Calculated properties

At the r2SCAN+rVV10 level, the reaction La(CO)2* + 3 Cl* → La vacancy + LaCl3(CO)2(g) at a top La atom (originally bonded to 8 Cl) on LaCl3(10-10) (1.96 nm² cell) (remark: not checked against measurements; a state may be metastable) shows an etch product desorption energy of 4.60 eV. At the r²SCAN level, Heusler ScNi$_2$Ga (remark: not checked against measurements) shows an areal ballistic conductance for transport normal to the (001) plane of 0.759 ×10¹⁵ S/m², an areal ballistic conductance for transport normal to the (110) plane of 0.866 ×10¹⁵ S/m², an areal ballistic conductance for transport normal to the (111) plane of 0.935 ×10¹⁵ S/m² and a ballistic conductance per area, mean over all planes of 0.861 ×10¹⁵ S/m². According to r2SCAN on HSE06 geometries, an O–O defect pair (O$_{\mathrm{i}}$–O$_{\mathrm{i}}$) in corundum (Al$_2$O$_3$) (charge +1, spin 1/2, about C1 symmetry, nucleus: O with 1 O at 1.33 Å and 1 Al at 1.77 Å, part of the defect and with the most spin) (remark: in a test radical the isotropic part was over 25% off the all-electron value) has a ¹⁷O hyperfine coupling (A$_{xx}$ + A$_{yy}$ + A$_{zz}$)/3 of -68.3 MHz and a ¹⁷O anisotropic HFCC A$_{aniso}$ (A∥ = A$_{iso}$ + 2A_aniso) of -93.8 MHz. According to B3LYP-D4/C-PCM, the second intermediate in the aqueous cleavage of the Hf-O bond of Hf(OH)3-OZr(OH)3 (a cluster model of doped or mixed HfO2) by HF2⁻ (3 further explicit waters, etchant at 1 mol/L, a path on which the metal first binds the new group; at this point: with the bond whole and a new group other than water on the metal) has a d(Hf–O) for the bond to the leaving group of 2.026 Å. According to HSE, Sr substituting for W (SrW) in tungstenite (WS$_2$) (space group P6$_3$/mmc) (remark: a further charge may be stable; a lower state may be missing) has a lowest stable charge state of -2 e. At the HSE06-D3(BJ)//r2SCAN+rVV10 with a ωB97M-V cluster correction level, the reaction O-H* + Si2H6 → O-SiH2(SiH3)* + H2 (first ligand exchange) on α-cristobalite SiO$_2$(101) at a hydroxyl coverage of 4.9 nm⁻² (one OH per silanol Si) (cell area 1.63 nm²) (remark: not checked against measurements) shows a reactant adsorption energy (negative if bound) of -0.41 eV, a reaction energy from separated reactants to separated products of -1.00 eV, an E(adsorbed products before desorption) − E(separated reactants) of -1.08 eV and a ΔE for desorption of the volatile product of 0.07 eV. At the B2GP-PLYP-D3(BJ)//ωB97X-D3(BJ) level, the gas-phase dissociation InMe2(dmae) → InMe2 + dmae (dmae: 2-dimethylaminoethoxo) (remark: not checked against measurements) shows a bond dissociation energy at 0 K of 4.22 eV. According to GGA-PBEsol, t-phase Hf$_{0.5}$Zr$_{0.5}$O$_2$ (space group P42/nmc) with 6.25 cation% Ce (in-plane cell vectors of the polar phase's (111) plane scaled by -2% biaxial strain, own orientation of lowest energy, one special quasi-random Hf$_{15}$Zr$_{15}$Ce$_2$O$_{64}$ cell) (remark: the same calculation in r2SCAN+rVV10 missed its lab check; the tetragonal cell is distorted, and is tetragonal only on average) has a relative energy with respect to the ferroelectric Pca2_1 film of 6.6 meV per formula unit. At the rev-vdW-DF2 level, hydrogen interstitial in the subsurface region of W(110) (1.8 H atoms/nm², lowest-energy site 2.15–4.3 Å below the surface) (remark: this method missed its lab check on pure metals) shows an absorption energy per H atom with respect to H$_2$ gas (negative when exothermic) of 0.95 eV and a relative energy (on-surface hydrogen taken as zero) of 1.68 eV. At the r²SCAN level, Rh substituting for C (RhC) in zincblende SiC (in the q = +1 charge state) shows a Rh-Si bond length (4 nearest Si atoms) of 2.18 Å and a force constant k of the Rh–Si stretch (4 nearest Si atoms) of 17.1 eV/Å². According to ωB97M-V//ωB97X-D3(BJ), dissociative electron attachment to gas-phase MoOF$_2$ yielding F⁻ and MoOF (remark: not checked against measurements) has a 0 K thermochemical threshold energy of 2.25 eV. According to rev-vdW-DF2, the reaction CoCp(CO)2* → CoCp(CO)* + CO* on Si-terminated CoSi2(111) (remark: this method puts whole depositions too far uphill) has a reaction energy for separately adsorbed reactants and products of -0.99 eV. At the GGA-PBEsol level, the band of the Sn-Si stretch of SiH2 bonded to Cl and Sn (one mode per cell) at the reacting site after the step SiH2Cl2(g) → SiH2Cl* + Cl* (at the two atoms of one dimer (bare Si and bare Sn)) on otherwise H-covered Si(001)-2×1 (2.4 nm² cell) (remark: the product may have lower forms) shows a harmonic vibrational wavenumber ν̃ of 290 cm⁻¹. At the B3LYP-D4/C-PCM level, the aqueous cleavage of the Si-O bond of Si(OSiH3)2(CH3)-OSiH3 (a cluster model of a low-k organosilicate) by HF with HCl (3 further explicit waters, etchant at 1 mol/L, its parts already together, associative path) (remark: this method missed its lab check) shows a free energy rise between the two structures that determine the ωB97M-V barrier (25 °C) of 89.2 kJ/mol. At the PBE0-D3(BJ)//ωB97X-D3(BJ) level, the gas-phase dissociation ZnMe(OAc) → ZnMe + OAc (remark: not checked against measurements) shows a bond dissociation energy at 0 K of 4.31 eV. According to r2SCAN with half a core hole, an O atom (neighbours Ga at 1.90 Å (which has 4 O), Ga at 1.90 Å (4 O), Zn at 2.09 Å (4 O), Zn at 2.20 Å (5 O); 2.72 Å from the defect) at an O vacancy (charge +2; the missing O was bonded to 1 Ga and 3 Zn; nearest metals Zn at 2.1 Å, Zn at 2.6 Å, Zn at 2.7 Å, Ga at 2.9 Å and In at 3.5 Å) in InGaZnO$_4$ in the amorphous state (remark: such values missed their lab check; a learned potential made the glass) has a shift in the O K-edge absorption threshold with respect to the same atom without the defect of -0.41 eV and an O K-edge NEXAFS centroid shift referenced to the same atom without the defect of 0.07 eV. According to HSE, Nb$_5$Se$_4$ (space group I4/m) (geometry optimized at the r²SCAN level) has a ⟨v$_F$⟩ of 4.81 ×10⁵ m/s. At the transition-state theory on optB88-vdW//r2SCAN+rVV10 level, the reaction Ru(chd)(CO)3 → Ru(chd)(CO)3* (between the inhibitors; Ru(chd)(CO)3 = tricarbonyl(1,3-cyclohexadiene)ruthenium) at a full inhibitor layer of butanal (bound by butanal → C4H7O* + ½ H2; 3.8 per nm²), less one molecule per cell, on bare Ru(0001) (1.57 nm² cell, gas at 10 Pa) (remark: not checked against measurements; from a constrained structure, not a true saddle; the inhibitors move aside, over an unknown barrier; the top may be a constrained point on the way into the layer; with estimated vibrations) shows a log k (base 10, k in s⁻¹) for the surface reaction from the adsorbed state at 250 °C of 5.1. At the r2SCAN+rVV10 level, the 180° domain wall on (010) in polar orthorhombic (Pca21) HfO2 (with the tetragonal pattern reversed and the polar layers in register, which is locally Pbca, at +2% biaxial strain across the polar axis) (remark: not checked against measurements) shows a theoretical band gap E$_g$ (of a single domain, on the supercell's k-mesh) of 4.98 eV, a theoretical band gap E$_g$ (with the walls, on the supercell's k-mesh) of 4.83 eV, an upward shift of the valence band top from its single-domain position of 0.00 eV and a conduction band offset relative to a single domain of -0.16 eV. According to ωB97X-D3(BJ), gaseous TiCl4(SMe2) (name: tetrachloro(dimethyl sulfide)titanium) has a charge on the Ti atom from Hirshfeld population analysis (HPA) of 0.35 e, a Hirshfeld charge on each Cl atom of -0.15 e and a Hirshfeld charge on the dimethyl sulfide ligand of 0.24 e. According to HSE, Cu substituting for Li (CuLi) in ferroelectric LiTaO$_3$ (space group R3c) has a d$_{min}$(Cu–O), q = +4 of 1.86 Å, a magnitude of the Cu displacement from its lattice site for defect charge +4 of 0.36 Å, a d$_{min}$(Cu–O), q = +2 of 2.00 Å, a magnitude of the Cu displacement from its lattice site for defect charge +2 of 0.26 Å, a d$_{min}$(Cu–O), q = +1 of 1.97 Å and a magnitude of the Cu displacement from its lattice site for defect charge +1 of 0.12 Å. According to GGA-PBEsol, the band of the scissor of NH2 bonded to Si (6 modes per cell) at the reacting site after the step N-MoF5* + N2H4 → N-MoF4(NHNH2)* + HF (earlier: MoF6 binds at N-H and loses F as HF; one surface proton had also moved) on NH$_2$/NH-terminated β-Si$_3$N$_4$(0001) (6.0 NH$_2$ nm⁻², 6.0 NH nm⁻²) (1.5 nm² surface cell) (remark: not checked against measurements; the product may have lower forms; rough, from few k-points) has an infrared intensity per cell, sum of the two in-plane polarizations of 240 km/mol. At the RPBE//rev-vdW-DF2 level, RhCl(PF3)2* → RhCl(PF3)* + PF3* on Rh(111) precovered with 6.4 Cl atoms/nm² (simulation cell of 1.57 nm² in the surface plane) (remark: the saddle has no imaginary mode on a rigid slab; the saddle is mainly another motion than the bond's breaking; the reactant is unbound in this method, so this means little) shows an E$_{TS}$ − E$_{IS}$, with the adsorbed reactant as initial state of 1.30 eV. According to CCSD(T)//ωB97X-D3(BJ), the gas-phase dissociative electron attachment e⁻ + CMe4 → tBu + CH3⁻ (parent molecule: neopentane) (remark: not checked against measurements) has a 0 K thermochemical threshold energy of 3.65 eV.